MgRh2In in Fm-3m
functional: DFT (r2SCAN)
a: 6.297 angstrom

ordered In0.5Ga0.5As in No. 21, neutral As vacancy (site 2 of 2), 24 atoms/cell
functional: hybrid DFT (HSE06)
calculated maximum gap around the Fermi energy: 1.009 eV
calculated energy of the lowest unoccupied state relative to the highest occupied state: 0.000 eV
expt.: In0.5Ga0.5As (alloy): band gap = 0.8 eV (polycrystal, 100 K, direct, n = 5e16 to 2.5e18 cm-3, photoconductivity)

MoTiSi4 in No. 12
functional: DFT (r2SCAN)
a: 13.75 angstrom
b lattice parameter: 3.494 angstrom
cell parameter along the c axis: 7.068 angstrom
density: 5.009 g cm⁻³
average nearest-neighbor distance ⟨dNN⟩: 2.476 angstrom
interaxial angle β in the conventional cell: 90.11 deg

zirconium disulfide, (001) thin film, ~13 Å thick, outermost S replaced by O
functional: hybrid DFT (HSE06)
VBM depth below vacuum: 5.80 eV

Ga2CuAgSe4 in No. 82
functional: DFT (r2SCAN)
Voigt–Reuss–Hill shear modulus: 24.13 GPa
Hill-averaged Young's modulus: 64.25 GPa
c11: 84.81 GPa
c12: 52.75 GPa
c13: 53.72 GPa
c33: 82.31 GPa

K2HOCl in P21/m, (100) surface, 12.1 Å film
functional: TM
remark: doubtful: it includes the strain energy of another functional's geometry
surface energy γ: 0.25 J/m²

Ga3Zr5 in No. 193, Ti-for-Zr substitution (8-fold site), substitution level 1/20
functional: r2SCAN+SOC
remark: doubtful: it includes the strain energy of another functional's geometry
substitutional energy: 0.07 eV

ReMo3Se8 in No. 44, As-for-Se substitution (site 4 of 4), substitution level 1/16
functional: r2SCAN+D3(BJ)
a: 3.296 angstrom
b lattice parameter: 25.99 angstrom
cell parameter along the c axis: 5.689 angstrom
average bond length at the dopant site (3 nearest neighbors): 2.515 angstrom
relative change in mean atomic volume: -0.410 %

Ga6InAs4Sb3 in No. 1, neutral As vacancy (site 1 of 4), supercell size: 28 atoms, reference: pure elements
functional: DFT-LDA
remark: doubtful: it includes the strain energy of another functional's geometry
E_form: 3.08 eV

Sn2SeSC2N2F2 in No. 31
functional: rev-vdW-DF2
formation energy per atom: -0.62 eV atom⁻¹

LaB4C4 in P-6m2
functional: MACE-MPA-0 (machine-learned potential)
max. Γ phonon freq. (computed cell): 905.0 cm^-1

TiNbAu in P4/nmm, neutral Au-on-Ti antisite, 24-atom cell, from the pure elements
functional: PET-OMat-S (machine-learned potential)
E_form: 0.82 eV

(101)-oriented Al4FeMn surface in No. 123, 11.3 Å thick film
functional: WC
remark: doubtful: it includes the strain energy of another functional's geometry
surface energy γ: 2.30 J/m²

Nb2Ru4LiIn in P4/mmm
functional: RPA@r2SCAN
formation energy referenced to the Fm-3m phases of NbRu2Li and NbRu2In: 29.03 meV per atom

Ba4Al5 in P63/mmc, La substituting for Ba (10-fold site), 1 in 16
functional: r2SCAN+D4
calculated energy of the lowest unoccupied state relative to the highest occupied state: 0.000 eV

AlGa2Ag3S6 in No. 82
functional: DFT (PBEsol)
formation energy per atom: -0.60 eV atom⁻¹

Ta5Te2, Nb-for-Ta substitution (next to 13 Ta and 1 Te) in a sheet, substitution level 1/20
functional: hybrid DFT (HSE06)
DOS near EF (about ±0.4 eV): 0.478 states/eV per atom

Ca4MnCoTa2O12 in P-1
functional: DFT (r2SCAN)
formation energy per atom: -2.95 eV atom⁻¹

molybdenum mononitride in No. 194
functional: DFT (r2SCAN)
DOS near EF (about ±0.4 eV): 0.410 states/eV per atom

Nb2Cr3Fe in R-3m, Mo substituting for Nb, 1 in 8
functional: vdW-DF-cx
DOS near EF (about ±0.4 eV): 1.282 states/eV per atom
DOS spin polarization near EF: 5.19 %
net magnetic moment of the simulation cell (spin only): 8.036 μB
maximum atom-resolved spin moment: 1.314 μB

(11-20)-oriented MgRbSbBr6 surface in No. 149, 14.1 Å thick film
functional: hybrid DFT (HSE06)
electron affinity: 3.52 eV

Ta5Mo3 in Pmm2, W substituting for Mo (next to 2 Mo and 6 Ta), 1 in 12
functional: hybrid DFT (HSE06)
DOS near EF (about ±0.4 eV): 0.735 states/eV per atom

InPtBa2O6 in No. 225, P-for-O substitution, substitution level 1/24
functional: MACE-MPA-0 (machine-learned potential)
substitutional energy: 4.65 eV

(0001)-oriented tellurium surface in No. 152, 4.0 Å thick film
functional: DFT (r2SCAN)
calculated bandgap: 0.00 eV
expt.: bulk Te (hexagonal, P3121): band gap = 0.33 eV

(110)-oriented Zn4Ag surface in No. 12, 10.5 Å thick film
functional: r2SCAN+D4
surface energy γ: 1.01 J/m²

Al5Ag6 in No. 8, neutral Al vacancy (next to 8 Ag and 4 Al), 33 atoms/cell
functional: DFT (PBEsol)
DOS near EF (about ±0.4 eV): 0.317 states/eV per atom

LaCaSr2Te4 in No. 10
functional: DFT (PBEsol)
DOS near EF (about ±0.4 eV): 0.336 states/eV per atom
Voigt–Reuss–Hill shear modulus: 24.11 GPa
Hill-averaged Young's modulus: 60.88 GPa
max. Γ phonon freq. (computed cell): 175.1 cm^-1
Poisson's ratio νH in the Hill approximation: 0.263
aggregate compressional wave velocity VP: 3.748 km/s

In2AlP3 in Cm, (010) surface, 18.3 Å film
functional: hybrid DFT (HSE06)
calculated bandgap: 1.79 eV

AlBa3O5 in No. 140
functional: optB86b-vdW
DOS near EF (about ±0.4 eV): 0.844 states/eV per atom

YScO3 in Pnma
functional: DFT (r2SCAN)
calculated lowest direct bandgap: 5.062 eV

(010)-oriented Zn3Hg2S4Se surface in No. 8, 5.9 Å thick film
functional: hybrid DFT (HSE06)
calculated bandgap: 2.52 eV

Al2GaSc4N7 in No. 8
functional: hybrid DFT (HSE06)
calculated maximum gap around the Fermi energy: 1.862 eV
calculated energy of the lowest unoccupied state relative to the highest occupied state: 1.862 eV